First-principles data

crystal & system & functional & remark & result \\
\hline
gas-phase oxidative addition of CH₄ to Ru(C₆H₆) to form RuH(C₆H₆)(CH₃) & - & ωB97M-V//ωB97X-D3(BJ) (ωB97X-V for some structures) & this method missed its lab check on activation energies; spin-contaminated; a lower saddle may exist; a far lower saddle may exist & transition-state enthalpy at 298 K (relative to the separated reactants, singlet path, step 2 of 2) 17.9 kJ/mol \\
B3 AlAs & defect pair of a substitutional beryllium impurity at the aluminum site and an arsenic vacancy defect, charge +2, C3v symmetry, atom: the defect's Be, with 3 As as neighbours & r²SCAN & - & single-atom (Einstein) wavenumber (stiffest axis, with all other atoms held) 537 cm-1; single-atom (Einstein) wavenumber (middle axis, with all other atoms held) 537 cm-1; single-atom (Einstein) wavenumber (softest axis, with all other atoms held) 306 cm-1 \\
S_O defect near the amorphous HfO₂/1L WS₂ interface & a-HfO₂ side, 0.7 Å from interface 1, site with 2 Hf nearest neighbors & HSE06+D3(BJ) & one site in one model; not converged with the cell's size; this method missed its lab check & transition level above valence band of monolayer WS2 (+2/0) 0.76 eV; transition level below conduction band of monolayer WS2 (+2/0) 1.31 eV; transition level above valence band of amorphous HfO2 (+2/0) 2.02 eV; transition level below conduction band of amorphous HfO2 (+2/0) 3.53 eV \\
H_i near the SiO₂/Al₀.₂₅Ga₀.₇₅N interface, both polar faces of Al₀.₂₅Ga₀.₇₅N & d = 3.6 Å into a-SiO₂ from the metal-polar (0001) Al₀.₂₅Ga₀.₇₅N interface (#1), bound to 1 O (q = +1) and to 1 Si (q = -1) & HSE06 & one site in one model; the defect moves or rebonds away from this site; not converged with the cell's size; its depth differs with its charge; this method missed its lab check & transition level above valence band of Al0.25Ga0.75N (+1/-1) 2.96 eV; transition level below conduction band of Al0.25Ga0.75N (+1/-1) 0.76 eV; transition level above valence band of amorphous SiO2 (+1/-1) 3.97 eV; transition level below conduction band of amorphous SiO2 (+1/-1) 3.50 eV \\
BaF2(111) & ligand transfer F* + Hacac → acac* + HF, which hands acac to a top Ba atom (originally bonded to 7 F), 1.48 nm² cell & HSE06-D3(BJ)//r2SCAN+rVV10 & r2SCAN+rVV10 missed its lab check on barriers; a lower path may exist & activation barrier (from the adsorbed state) 0.84 eV; transition-state energy (relative to the separated reactants) -0.06 eV; reverse barrier (from the adsorbed products) 0.51 eV; overall barrier (largest rise from any state to a later one, desorption included) 1.10 eV \\
adsorbate-free Mo (110) facet & surface Mo atom (bonded to 10 Mo, and to C of the adsorbate; 0.1 Å above the adsorbate-free surface's top heavy atom) beside intact adsorbed COS, surface concentration Γ = 0.89 nm⁻² & RPBE ΔSCF on r2SCAN+rVV10 geometries & its lab check passed, but had no case like this; partly dissociated, with a bond stretched by over 18%; at best metastable, as a reacted form is lower & core-level Mo 3d5/2 binding energy (from the Fermi level, calibrated to one measured line) 227.72 eV; core-level Mo 3d5/2 binding-energy shift (relative to the substrate's own line) -0.17 eV \\
amorphous In-Ga-Zn-O (In:Ga:Zn = 1:3:6) & O atom (bonded to 1 In and 2 Ga; 3.33 Å from the defect) at an O vacancy (charge +2; the missing O was bonded to 1 Ga and 2 Zn; nearest metals Zn at 2.3 Å, Zn at 2.4 Å, Ga at 2.5 Å, Zn at 2.9 Å and Ga at 3.0 Å) & HSE06 on r2SCAN geometries & such values missed their lab check; a learned potential made the glass & quadrupole coupling C_Q of ¹⁷O 5.31 MHz \\
amorphous Si3N4 with 4.3 NH2 and 4.3 NH per nm² & etch step (*N)2(*NH)SiF + HF(g) + NH3(g) → (*N)(*NH)SiF2 + *NH + NH3(g) (HF breaking the Si-N back bond (to *N), with NH3 as the proton's relay), at the Si that starts bonded to F at 1.61, N at 1.70, N at 1.78 and N at 1.82 Å, whose 1.78 Å bond breaks, 1.16 nm² cell & RPBE//r2SCAN+rVV10 & not checked against measurements; its edge-sharing tetrahedra may be unusually reactive; one patch of a glass that a learned potential made; one site of one small amorphous model; other bonds change too; the surface is metastable, as it has a lower form & reaction energy (from the separated reactants to the separated products) -0.70 eV; reaction energy (from the separated reactants to the adsorbed products, before desorption) -0.56 eV \\
bare (-111) surface of monoclinic HfO₂ & C atom (in CF; bonded to F, and to O and Hf of the surface) of reacted CF2 (split into CF (on Hf and O) and F (on Hf)), surface concentration Γ = 0.76 nm⁻² & r2SCAN+rVV10 & other products may be lower & bond length C-F 1.33 Å; bond length C-O (to the surface) 1.23 Å; bond length C-Hf (to the surface) 2.30 Å; height above the adsorbate-free surface's top heavy atom 0.8 Å \\
2H-WSe₂ & defect pair of a substitutional molybdenum impurity at the tungsten site and a hydrogen interstitial, 2H polytype, at the measured lattice, charge +1, Cs symmetry, local vibrational mode: the 2nd highest of 3 found about its light atoms & RPBE & - & harmonic wavenumber 1349 cm-1 \\
layered hexagonal (held flat) GaN with Zn on 16.7% of the cation sites and Si on 16.7% of the cation sites & clamped to the wurtzite phase's (0001) plane at -2% biaxial strain, one quasi-random Ga32Zn8Si8N48 cell & r2SCAN+rVV10 & - & effective coordination number of Ga 3.1; mean bond length of Ga 1.834 Å; effective coordination number of Zn 3.0; mean bond length of Zn 1.888 Å; effective coordination number of Si 3.6; mean bond length of Si 1.718 Å \\
Ag(111) (clean surface) & ordered monolayer of the phosphonic acid C12H27O3P (R-PO(OH)2 → RPO3* + H2, R = dodecyl), coverage 3.47 molecules nm⁻², 1 per surface cell & rev-vdW-DF2 & this kind of calculation missed its lab check & monolayer thickness (from the uncoated surface's top atom to the molecules', not counting H) 12.9 Å \\